DFT results

DFT-HSE06 predicts that a substitutional Ge atom next to interstitial Fe in diamond cubic Si (Fd-3m) (charge +1, spin 3/2, about Cs symmetry, nucleus: Si with 4 Si at 2.36 to 2.43 Å and 1 Fe at 2.68 Å, 2.68 Å from the atom with the most spin) (remark: the isotropic part lacks core polarization) has a weakest principal silicon-29 hyperfine coupling of -4.14 MHz, a middle principal silicon-29 HFC value by magnitude of -4.73 MHz and a ²⁹Si HF tensor principal value A<sub>ii</sub> (largest in magnitude) of -8.25 MHz.